1. β-phase Si3N4(0001) with surface group densities of 6.0 nm⁻² (NH2) and 6.0 nm⁻² (NH), reaction N-H* + MoF6 → N-MoF5* + HF (first ligand exchange), periodic surface cell, 1.50 nm²: HSE06-D3(BJ)//r2SCAN+rVV10 (remark: not checked against measurements; other bonds change too) energy of the separated products relative to the separated reactants -1.37 eV, reaction energy to the adsorbed product state, referenced to the separated reactants, before desorption -1.21 eV, E_des of the gaseous product -0.16 eV
2. the reaction Mo(CH3)Cl* → MoCl* + CH3* on Mo(110): r2SCAN+rVV10//rev-vdW-DF2 (remark: this method puts whole depositions too far uphill) reaction energy at infinite separation of the adsorbed species 0.06 eV
3. SiFI_ad → SiI_ad + F_ad on IrSi (011) (Si-terminated, axes b < a < c): rev-vdW-DF2 (remark: not checked against measurements; an adsorbate has partly split) reaction energy at infinite separation of the adsorbed species 0.09 eV
4. reaction Si(CH3)(OC(CH3)(CHC(CH3)(O)))* → acac* + SiCH3* on Ir(111), acac: acetylacetonate: r2SCAN+rVV10//rev-vdW-DF2 (remark: not checked against measurements) reaction energy at infinite separation of the adsorbed species 0.18 eV
5. reaction CH2C* → CH2* + C* on Ni/Si-terminated NiSi(010) (axes b < a < c): RPBE//rev-vdW-DF2 (remark: not checked against measurements) reaction energy at infinite separation of the adsorbed species 0.34 eV
6. SiO2 (amorphous, Si-CH3 surface density 4.1/nm²), reaction Mo(CO)6 → MoC6O6(CH3)* (in which the surface's Si-C bond parts, with what it took from the surface in brackets), simulation cell cross-section 1.45 nm²: HSE06-D3(BJ)//r2SCAN+rVV10 (remark: not checked against measurements; may include the release of crowding strain; one patch of a glass that a learned potential made; the slab may have a lower form) reaction energy from the separated reactants to the adsorbed products -0.01 eV
7. clean TiN (100) facet, reaction MoCl5 → MoCl4* + Cl* at a full inhibitor layer of pivalic acid (bound by tBuCOOH → C5H9O2* + ½ H2; 3.9 per nm²), less one molecule per cell,, simulation cell cross-section 1.78 nm²: optB88-vdW//r2SCAN+rVV10 (remark: not checked against measurements; a product has no bond to the surface, and might desorb) reaction energy from the separated reactants to the adsorbed products -1.95 eV
8. dimerized Si(100)-(2×1) surface saturated with one Cl atom per dimer atom, reaction Cl* + SiH3Cl → H* + SiH2Cl2, simulation cell cross-section 1.18 nm²: ωB97M-V//r2SCAN+rVV10 (remark: not checked against measurements) reaction energy from the separated reactants to the adsorbed products -0.39 eV, reaction energy between isolated reactants and isolated products -0.08 eV, product desorption energy 0.31 eV
9. monoclinic HfO2(001) after amination, with 3.8 bridging NH2 and 3.8 bridging OH per nm², etch step *Hf + *OH + HF(g) + H2O(g) → *Hf-F + H2O(g) + H2O(g) (HF turning OH into H2O, with H2O as the proton's relay), 1.06 nm^2 surface supercell: rev-vdW-DF2//r2SCAN+rVV10 (remark: not checked against measurements; other bonds change too; the surface is metastable, as it has a lower form) ΔE (separated reactants → separated products) -0.28 eV, reaction energy to the adsorbed products, referenced to the separated reactants, excluding desorption -1.67 eV, ΔE_des for both gaseous products 1.39 eV
10. bare Ru(0001), reaction SiMe3Cl → SiC2H6* + CH3* + Cl* (SiMe3Cl = chlorotrimethylsilane), 1.01 nm² cell: r2SCAN+rVV10 (remark: not checked against measurements; other bonds change too) reaction energy before product desorption, relative to the separated reactants, with the surface annealed -2.57 eV
11. step Al(N(CH3)2)F2* → AlF2* + N(CH3)2* on the Al/Ni-terminated NiAl(110) surface: RPBE//rev-vdW-DF2 (remark: this method puts whole depositions too far uphill) reaction energy at infinite separation of the adsorbed species 0.81 eV
12. CH3NC* → CH3N* + C* on the Si-terminated C49-TiSi2(021) surface (a < c < b): r2SCAN+rVV10//rev-vdW-DF2 (remark: not checked against measurements) reaction energy at infinite separation of the adsorbed species -1.26 eV
13. hydroxylated m-ZrO2(-111) with 4.5 bridging OH/nm², reaction O-H* + MoO2Cl2 → O-MoO2Cl* + HCl at a full inhibitor layer of bis(dimethylamino)dimethylsilane (bound by SiMe2(NMe2)2 + H* → SiC4H12N* + C2H7N; 2.3 per nm²), simulation cell cross-section 1.33 nm²: rev-vdW-DF2//r2SCAN+rVV10 (remark: not checked against measurements; other bonds change too; the reference layer relaxed to a lower form) reaction energy between isolated reactants and isolated products 0.97 eV
14. SiH3SiH(ads) → SiH3(ads) + SiH(ads) on Mo3Si(110) with Si termination: optB88-vdW//rev-vdW-DF2 (remark: not checked against measurements; an adsorbate has partly split) reaction energy at infinite separation of the adsorbed species -0.04 eV
15. the reaction Al(C2H5)2* + TiCl4* → Al(C2H5)2Cl* + TiCl3* on Al-terminated Al3Ti(110): rev-vdW-DF2 (remark: this method puts whole depositions too far uphill) reaction energy at infinite separation of the adsorbed species 0.39 eV
16. BF* + * → B* + F* on Rh(111), with * a surface site: optB88-vdW//rev-vdW-DF2 (remark: not checked against measurements) reaction energy at infinite separation of the adsorbed species 2.03 eV